First-principles data

- Ca2 Ge4 Mg4 Nd1 (Immm): the free ion's multiplets μ_eff (free f ion, 300 K) 3.7 μB
- zircon-type NdPO₄: the free ion's multiplets μ_eff (free f ion, 300 K) 3.7 μB
- Ga1 Ir1 U1 (P6̄2m): the free ion's multiplets μ_eff (free f ion, 300 K) 3.7 μB
- As2 Cu2 Np1 (P3̄m1): the free ion's multiplets μ_eff (free f ion, 300 K) 2.9 μB